{"compound": "the gas-phase ligand exchange NiCl2 + SiH2I2 → NiClI + SiH2ClI", "method": "ωB97M-V//ωB97X-D3(BJ)", "Eckart κ(T) for the highest transition state at T = 100 °C": 1, "Eckart κ(T) for the highest transition state at T = 200 °C": 1, "Eckart κ(T) for the highest transition state at T = 300 °C": 1, "Eckart κ(T) for the highest transition state at T = 400 °C": 1}
{"compound": "niobium trialuminide", "space_group": "I4/mmm", "system": "D0₂₂, uniaxial tension along [111], other stresses relaxed", "method": "r2SCAN meta-GGA", "remark": "this method missed its lab check; in r2SCAN an instability sets in before the peak", "ideal strength in tension (first peak of the true stress vs. strain curve) [GPa]": 23.6, "ratio of theoretical strength to Young's modulus (σth/E)": 0.086}
{"compound": "α-cristobalite SiO2(101) with 4.9 single silanols per nm²", "system": "band of the symmetric C-H stretch of CH3 bonded to C (mixed with the symmetric C-H stretch of CH2 bonded to C and N; 2 modes per cell) at the reacting site after the step O-H* + SiMe3(NEt2) → O-SiMe2(NEt2)* + CH4, 1.6 nm² cell", "method": "rev-vdW-DF2", "remark": "the product may have lower forms", "mean bond distance of the stretching bonds [Å]": 1.102}
{"compound": "interstitial H near the interfaces of the HfO2/SiO2 stack on Si(001)", "system": "in amorphous SiO2, 1.4 Å from interface 1 (SiO2 on the top Si(001) surface), bonded to 2 Si for q = +1 and 1 Si for q = -1", "method": "r2SCAN meta-GGA", "remark": "one site in one model; its rebonding leaves an atom further out short of a bond; its depth differs with its charge; the same calculation in HSE06 missed its lab check", "(+1/0) charge transition level above the Si VBM [eV]": 0.29}
{"compound": "atomistic model 2 of the all-amorphous SiO2-on-InGaZnO4 stack", "system": "O atom (bonded to 1 H at 0.97 Å, 1 Ga at 1.83 Å and 1 In at 2.23 Å; bonded to the added H; 2.0 Å into the amorphous InGaZnO4 from the interface) at an O vacancy with added H (charge +3; 2.4 Å into the amorphous InGaZnO4 from the interface) in a stack", "method": "HSE06 ΔSCF", "remark": "atoms' shifts narrowly missed their lab check; one small model of the interface; includes a wider rearrangement of the stack; an unsure alignment; atoms move off their sites; the passivant doesn't stay bonded at the defect", "O 1s chemical shift relative to the same atom in the absence of the defect [eV]": 1.97}
{"compound": "pristine NiAl(110)", "system": "ordered monolayer of the thiol C7H8S (R-SH → RS* + ½ H2, R = benzyl), Γ = 4.33 molecules nm⁻², 2/cell", "method": "optB88-vdW on rev-vdW-DF2 geometries", "remark": "not checked against measurements; noisy by about 0.05 eV", "WF of the uncoated surface [eV]": 4.88}
{"compound": "4H-silicon carbide", "system": "Mg_Si–P_C, on the quasi-cubic site of C and the quasi-cubic site of Si, net spin 1 μB at charge 0 and 0 μB at charge -1", "method": "HISS + one-dimensional multiphonon theory with HSE06 coupling", "remark": "from an extrapolated curve; such values missed their lab check badly, and real capture can be far faster", "direct multiphonon hole capture cross-section at 300 K, charge state -1 [cm²]": 6e-15}
{"compound": "amorphous ternary oxide containing gallium and zinc in a mole ratio of 1 to 2", "system": "O atom (bonded to 2 Ga and 1 Zn; 3.48 Å from the defect) at interstitial H (charge +1; as a hydroxyl; nearest metals Zn at 2.4 Å, Zn at 2.5 Å, Zn at 2.6 Å, Zn at 3.2 Å and Zn at 3.2 Å)", "method": "r2SCAN meta-GGA", "remark": "such values missed their lab check; a learned potential made the glass", "¹⁷O quadrupole coupling C_Q (eQV_zz/h) [MHz]": 5.37, "asymmetry ηQ of the quadrupole coupling tensor": 0.19}